DFT results

[r2SCAN] Pd3Fe2 in Cmcm: relative change in magnetic moment per unit volumetric strain, (dM/M)/(dV/V) = 0.24, B = 170 GPa
[r2SCAN] CuAgNa2F8 in P-1: electron effective mass for density of states calculations = 7.4 m₀, effective conduction band density of states (300 K) = 5e+20 cm⁻³, CB1–CB2 separation = 0.17 eV, m_h* = 3.5 m₀, m_dh* = 9.9 m₀, effective density of states in the valence band at 300 K = 7.9e+20 cm⁻³
[r2SCAN] ZnLi2Ge in P63/mmc: EFG asymmetry parameter η at the Ge site = 0.00, modulus of the germanium nuclear quadrupole coupling e²Qq/h = 2.53 MHz, highest zero-field quadrupole resonance frequency of the Ge nuclei = 0.422 MHz
[r2SCAN] Zr4ZnIn in C2/m: shortest Zr–Zn distance = 2.95 Å, shortest Zr–In distance = 3.04 Å
[r2SCAN] Ru3MgSc4 in P4/mmm: ħω_p = 3.77 eV, RMS Fermi velocity = 4.38 ×10⁵ m/s, electrical resistivity times electron MFP = 16.5 ×10⁻¹⁶ Ω m², smallest intraband plasma frequency = 3.29 eV, ω_p,max = 4.58 eV, resistivity × MFP along the best axis = 11.8 ×10⁻¹⁶ Ω m²
[r2SCAN] Sc4Ni2CuGa in R-3m: Re ε_r at 633 nm wavelength = 2.6, imaginary part of the dielectric function at 633 nm = 7.9
[r2SCAN] Hf2Ni3CuIn2 in P3m1: interband imaginary permittivity ε″ at 0.5 eV = 42, interband imaginary permittivity ε″ at 0.75 eV = 39, interband imaginary permittivity ε″ at 1 eV = 30, interband imaginary permittivity ε″ at 1.25 eV = 19, interband imaginary permittivity ε″ at 1.5 eV = 13, interband imaginary permittivity ε″ at 2 eV = 12
[r2SCAN] Al5IrNiSr in Imm2: V_zz(Sr) = 6.91 ×10²¹ V/m², EFG asymmetry parameter η at the Sr site = 0.19, modulus of the strontium nuclear quadrupole coupling e²Qq/h = 50.9 MHz, highest zero-field quadrupole resonance frequency of the Sr nuclei = 8.47 MHz, V_zz(Ni) = -1.77 ×10²¹ V/m², EFG asymmetry parameter η at the Ni site = 0.57